First-principles data

r2SCAN+rVV10 on rescaled r2SCAN geometries gives the bound H–vacancy pair, with the vacancy on the Al site, in AlTiN2 (I41/amd) (H neighboring 1 N, after a single Ti hop from its own site to one normally held by Al, counting the energy to form the vacancy, H2 gas as H source, removed Al sent to its elemental reservoir) (remark: not checked against measurements) a heat of solution without zero-point correction of 1.44 eV and a ΔE_sol (with r2SCAN ZPE correction) of 1.61 eV.
r2SCAN+rVV10 predicts that one NO molecule in a-C:H with a hydrogen content of 36 at.% (simulation cell C96H54) (deepest energy well in a single cell, centered 1.66 Å from the closest atom of the undisturbed matrix, with a closest contact of 1.96 Å between O and H) (remark: not checked against measurements; the glass is a bond-switching model; the search can miss sites where the gas takes an electron or reacts) has a ΔE_sol (free gas → dissolved state, negative if exothermic) of -0.13 eV and a ZPE correction to the solution energy of 0.04 eV.
HSE06 on r2SCAN geometries gives an extra Ru atom in amorphous Y2Si2O7 (charge +2, Fermi level at mid-gap, mean over cells' lowest sites) (remark: not checked against measurements; a learned potential made the glass) a solution energy (atomic Ru reference) of -2.95 eV.
PBEsol on r2SCAN geometries gives a Zn-for-Ni substitution (Zn_Ni) in nickel monoaluminide (Pm-3m) (remark: not checked against measurements) an E_sol(Zn), μ_Zn = E_bulk(Zn), μ_Ni = E_bulk(Ni) of 1.42 eV.
DD-PBE0 on r2SCAN geometries predicts that an extra Ru atom in amorphous Ta2O5 (charge -1, Fermi level at mid-gap, mean over cells' lowest sites) (remark: not checked against measurements; a learned potential made the glass; charge or spin leaves the guest in some cells) has a solution energy (atomic Ru reference) of -0.90 eV.
PBEsol on rescaled r2SCAN geometries gives the bound I–vacancy pair, with the vacancy on the Ti site, in titanium(III) nitride (Fm-3m) (6 N and 4 Ti around the I atom, energy to form the vacancy counted, I2 gas as the I source, removed Ti placed in a pure Ti reservoir) (remark: not checked against measurements) a heat of solution without zero-point correction of 12.78 eV and a ΔE_sol (with r2SCAN ZPE correction) of 12.81 eV.
RPBE on r2SCAN geometries predicts that an Al-for-B substitution (Al_B) in titanium diboride (P6/mmm) (remark: not checked against measurements; may not be converged with the cell's size) has an E_sol(Al), μ_Al = E_bulk(Al), μ_B = E_bulk(B) of 4.52 eV.
RPBE on r2SCAN geometries gives a Ru-for-vanadium substitution (Ru_V) in vanadium(III) nitride (P-6m2) (remark: not checked against measurements) an E_sol(Ru), μ_Ru = E_bulk(Ru), μ_V = E_bulk(V) of 3.39 eV.
r2SCAN+rVV10 on r2SCAN geometries gives interstitial Ir in organosilicate glass (SiCOH) with a CH3/Si ratio of 2/3 (in charge state +1, E_F = (E_VBM + E_CBM)/2, averaged over the most favourable site per cell) (remark: not checked against measurements; the glass is a bond-switching model) an insertion energy relative to bulk Ir of 4.38 eV and a solution energy (atomic Ir reference) of -3.19 eV.
PBEsol on rescaled r2SCAN geometries gives the bound O–vacancy pair, with the vacancy on the Si site, in pentatitanium trisilicide (P63/mcm) (O neighboring 3 Ti, incl. Si vacancy formation, μ_O from O2(g), μ_Si from pure Si) (remark: not checked against measurements; a site further from the vacancy may bind it more) a heat of solution without zero-point correction of -0.71 eV and a ΔE_sol (with r2SCAN ZPE correction) of -0.70 eV.
r2SCAN+rVV10 gives one N2 molecule in hydrogenated amorphous silicon carbide (SiC:H) with 42% H (modelled as Si40C44H60) (at one cell's lowest site, centred 2.9 Å from the nearest atom of the undisturbed glass, closest contact N to H 2.61 Å) (remark: not checked against measurements; the glass is a bond-switching model) a ΔE_sol (free gas → dissolved state, negative if exothermic) of -0.32 eV and a ZPE correction to the solution energy of 0.02 eV.
optB86b-vdW on r2SCAN geometries predicts that a Ni-for-Cu substitution (Ni_Cu) in copper dialuminide (I4/mcm) (element-rich limits at μ_i = μ_i(pure element) or where a vacancy formation energy reaches zero, other compounds neglected) (remark: not checked against measurements) has a solution energy of Ni under Cu-rich conditions, relative to bulk Ni of -0.91 eV and a solution energy of Ni under Al-rich conditions, relative to bulk Ni of -1.39 eV.
DD-PBE0 on r2SCAN geometries predicts that a single Zn interstitial in amorphous SiOₓ, x = 1.75 (total cell charge 0, mean over cells of the lowest-energy site) (remark: not checked against measurements; the glass is a bond-switching model) has a solution energy (atomic Zn reference) of 0.08 eV.
r2SCAN+rVV10 gives one Xe atom in hydrogenated amorphous silicon nitride (a-SiN:H, 20 at.% H, Si44N62H26 supercell) (deepest energy well in a single cell, centered 2.17 Å from the closest atom of the undisturbed matrix, with a closest contact of 2.53 Å between Xe and H) (remark: not checked against measurements; the glass is a bond-switching model) a ΔE_sol (free gas → dissolved state, negative if exothermic) of 0.96 eV and a ZPE correction to the solution energy of 0.02 eV.
r2SCAN gives the bound Cl–vacancy pair, with the vacancy on the Ni site, in trinickel aluminide (Pm-3m) (Cl coordinated by 4 Ni and 4 Al, vacancy formation energy included, Cl from HCl releasing H2, removed Ni referenced to elemental Ni) (remark: not checked against measurements; run without spin, though r2SCAN would give the crystal moments) a heat of solution without zero-point correction of 3.23 eV and a solution energy E_sol including zero-point energy of 3.23 eV.
PBEsol on rescaled r2SCAN geometries gives Br trapped at a vacancy in Mo (Im-3m) (Br next to 14 Mo, including the vacancy's formation, Br taken from Br2 gas) (remark: not checked against measurements) a heat of solution without zero-point correction of 2.67 eV and a ΔE_sol (with r2SCAN ZPE correction) of 2.68 eV.